When the (101̄0) Zr₃CoNiIrAl₃ surface (space group P6̄) (terminated by Al over Ir and, on the other side, terminated by ZrNiAl over Al and Co) is calculated with r²SCAN, the mean specific surface energy is 2.20 J/m² and the average isotropic surface stress (positive = tensile) is 1.6 N/m.

When the (001) CeCo₂Si₂ surface (space group I4/mmm) (terminated by Ce over Si and, on the other side, terminated by Si over 2 Co) is calculated with r²SCAN, the mean specific surface energy is 1.61 J/m² and the average isotropic surface stress (positive = tensile) is 0.7 N/m.

When the (110) NdFe₄Sb₁₂ skutterudite surface (terminated by 2 Sb over Fe₂Sb₂ and, on the other side, terminated by Sb over 2 Sb) is calculated with r²SCAN, the mean specific surface energy is 0.80 J/m² and the average isotropic surface stress (positive = tensile) is 0.1 N/m.

We ran r²SCAN on the (210) RbOs₂O₆ surface (space group Fd3̄m) (terminated by O over RbO₂, O and Os₂O₂ and, on the other side, terminated by Os₂O₂ over O) and found that its mean specific surface energy is 0.84 J/m² and its average isotropic surface stress (positive = tensile) is 0.0 N/m.

When the (001) MgZnSi₂P₄ surface (space group I4̄) (terminated by half a plane of MgSi over 2 P) is calculated with r²SCAN, the mean specific surface energy is 1.21 J/m², the occupied surface-state energy referenced to the valence band top is 0.17 eV, the surface LUMO depth below the bulk conduction band minimum is 0.35 eV and the average isotropic surface stress (positive = tensile) is 1.6 N/m.

When the (001) CdZnTeSe surface (space group Cc) (terminated by Zn (out of CdZn) over TeSe and, on the other side, terminated by Cd (out of CdZn) over TeSe) is calculated with r2SCAN+rVV10, the mean specific surface energy is 0.55 J/m² and the average isotropic surface stress (positive = tensile) is 0.1 N/m.

We ran r²SCAN on the (100) Ba₂MgIn₇ surface (space group P4̄m2) (terminated by BaIn₄ over BaMgIn₃ and, on the other side, terminated by BaMgIn₃ over BaIn₄) and found that its mean specific surface energy is 0.63 J/m² and its average isotropic surface stress (positive = tensile) is 1.2 N/m.

When the (110) L12 HoAl₃ surface (terminated by 2 Al over HoAl and, on the other side, terminated by HoAl over 2 Al) is calculated with r²SCAN, the mean specific surface energy is 1.50 J/m² and the average isotropic surface stress (positive = tensile) is 0.9 N/m.

When the (101̄0) Ca₂PdAuAs₂ surface (space group P6̄m2) (terminated by half a plane of Ca over PdAs and, on the other side, terminated by half a plane of Ca over AuAs) is calculated with r²SCAN, the mean specific surface energy is 1.14 J/m² and the average isotropic surface stress (positive = tensile) is -0.6 N/m.

We ran r²SCAN on the (010) TlNiO₃ surface (space group Pnma) (terminated by O over Ni and, on the other side, terminated by TlO over O) and found that its mean specific surface energy is 1.34 J/m² and its average isotropic surface stress (positive = tensile) is 0.8 N/m.

We ran r²SCAN on the (100) full-Heusler Ru₂TiSn surface (terminated by 2 Ru over TiSn and, on the other side, terminated by TiSn over 2 Ru) and found that its mean specific surface energy is 2.77 J/m² and its average isotropic surface stress (positive = tensile) is 3.3 N/m.

We ran r2SCAN+rVV10 on the (001) Ba₂TeSe₅ surface (space group Cm) (terminated by Te over BaSe₂ and, on the other side, terminated by 2 Se over Ba) and found that its mean specific surface energy is 0.39 J/m² and its average isotropic surface stress (positive = tensile) is 0.6 N/m.

When the (0001) Zr₂Co₃Ir surface (space group R3̄m) (terminated by 3 Co over Zr and, on the other side, terminated by Zr over Ir) is calculated with r²SCAN, the mean specific surface energy is 2.46 J/m² and the average isotropic surface stress (positive = tensile) is 2.4 N/m.

We ran r²SCAN on the (001) Ba₃Pd₃In surface (space group Cmcm) (terminated by BaPd over Ba and, on the other side, terminated by Ba over Pd) and found that its mean specific surface energy is 0.49 J/m² and its average isotropic surface stress (positive = tensile) is 0.5 N/m.

When the (110) Sr₂Mn₃As₂O₂ surface (space group I4/mmm) (terminated by Mn (out of Mn₂O₂) over Sr₂MnAs₂ and, on the other side, terminated by MnO₂ (out of Mn₂O₂) over Sr₂MnAs₂) is calculated with r²SCAN, the mean specific surface energy is 1.49 J/m² and the average isotropic surface stress (positive = tensile) is 0.9 N/m.

We ran r²SCAN on the (101) Li₅La₅Si₄N₁₂ surface (space group P4̄b2) (terminated by Li over La, N, LiSi (out of LiLaSiN₂) and N and, on the other side, terminated by LaN₂ (out of LiLaSiN₂) over LiN) and found that its mean specific surface energy is 1.29 J/m², its occupied surface-state energy referenced to the valence band top is 0.21 eV, its surface LUMO depth below the bulk conduction band minimum is 0.64 eV and its average isotropic surface stress (positive = tensile) is 0.6 N/m.

We ran r²SCAN on the (010) surface of Ba3CaIr2O9 (space group C2/c) (ending in half a plane of Ba2Ca2 over O) and found that its mean specific surface energy is 1.00 J/m² and its average isotropic surface stress (positive = tensile) is 0.8 N/m.

When the (001) La₃FeO₇ surface (space group Cmcm) (terminated by La₂O₃ over 2 O and, on the other side, terminated by 2 O over LaFe) is calculated with r²SCAN, the mean specific surface energy is 0.93 J/m² and the average isotropic surface stress (positive = tensile) is 0.2 N/m.

When the (201̄) NiV₄S₈ surface (space group C2/m) (terminated by half a plane of Ni over S, 2 S, S and 3 V and, on the other side, terminated by half a plane of Ni over S, 2 S, S and V) is calculated with r²SCAN, the mean specific surface energy is 0.36 J/m² and the average isotropic surface stress (positive = tensile) is 0.2 N/m.

When the (101) DyCoGa₅ surface (space group P4/mmm) (terminated by Dy over Ga and, on the other side, terminated by Ga over Ga and CoGa) is calculated with r²SCAN, the mean specific surface energy is 1.39 J/m² and the average isotropic surface stress (positive = tensile) is 1.9 N/m.

When the (001) surface of Sc2Zn5In (space group Amm2) (ending in 2 Zn over Sc) is calculated with r²SCAN, the mean specific surface energy is 1.10 J/m² and the average isotropic surface stress (positive = tensile) is 1.3 N/m.

We ran r²SCAN on the (100) Y₂MnZnC surface (space group P4/mmm) (terminated by YMnC over YZn and, on the other side, terminated by YZn over YMnC) and found that its mean specific surface energy is 1.18 J/m² and its average isotropic surface stress (positive = tensile) is 1.2 N/m.

When the (100) TiNbIr₂ surface (space group P4/mmm) (terminated by TiNb over 2 Ir and, on the other side, terminated by 2 Ir over TiNb) is calculated with r²SCAN, the mean specific surface energy is 2.86 J/m² and the average isotropic surface stress (positive = tensile) is 2.5 N/m.

We ran r2SCAN+rVV10 on the (100) In₄As₃P surface (space group Pmm2) (terminated by In₂AsP over In₂As₂ and, on the other side, terminated by In₂As₂ over In₂AsP) and found that its mean specific surface energy is 0.72 J/m² and its average isotropic surface stress (positive = tensile) is 0.5 N/m.